DFT results

According to r2SCAN, TaFe2AlC2 (space group P63/mmc) has an elastic shear modulus of 98 GPa and a Young's modulus (Y) of 248 GPa. At the r2SCAN level, Pt4AsS3 (space group P-42m) shows an elastic shear modulus of 25 GPa and a Young's modulus (Y) of 71 GPa. At the r2SCAN level, Fe17Hf2 (space group P6_3/mmc) shows an elastic shear modulus of 73 GPa and a Young's modulus (Y) of 189 GPa. Experiment gives MnF2 (rutile, P42/mnm) a shear modulus of 30.84 GPa (298 K, Hill average from single-crystal elastic constants, resonance). At the r2SCAN+U level, MnF2 (space group R-3m) shows an elastic shear modulus of 30 GPa and a Young's modulus (Y) of 78 GPa. According to r2SCAN, Ta4O5 (space group I4_1/amd) has an elastic shear modulus of 128 GPa and a Young's modulus (Y) of 326 GPa. According to r2SCAN+U, RhAlGaFeO6 (space group Cm) has an elastic shear modulus of 75 GPa and a Young's modulus (Y) of 199 GPa. At the r2SCAN level, RuCo2Y2 (space group C2/c) shows an elastic shear modulus of 27 GPa and a Young's modulus (Y) of 74 GPa. At the r2SCAN level, Cr8InCd3AsSe3S12 (space group Pm) shows an elastic shear modulus of 34 GPa. At the r2SCAN level, ReCuN2 (space group P6_3/mmc) shows an elastic shear modulus of 116 GPa and a Young's modulus (Y) of 306 GPa. According to r2SCAN+U, V2AlO4 (space group I4_1/amd) has an elastic shear modulus of 93 GPa and a Young's modulus (Y) of 243 GPa. According to r2SCAN, CoPdCu6 (space group Fm-3m) has an elastic shear modulus of 58 GPa and a Young's modulus (Y) of 155 GPa. At the r2SCAN level, Sc3GeSe2 (space group Immm) shows an elastic shear modulus of 57 GPa and a Young's modulus (Y) of 140 GPa. According to r2SCAN+U, copper(II) metasilicate (CuSiO3) (space group Pmma) has an elastic shear modulus of 29 GPa and a Young's modulus (Y) of 73 GPa. At the r2SCAN level, PtMn3H (space group P-4m2) shows an elastic shear modulus of 58 GPa and a Young's modulus (Y) of 149 GPa. At the r2SCAN+U level, stoiberite (V2Cu5O10) shows an elastic shear modulus of 38 GPa and a Young's modulus (Y) of 91 GPa. According to r2SCAN+rVV10, SnYON (space group R3m) has an elastic shear modulus of 22 GPa and a Young's modulus (Y) of 58 GPa.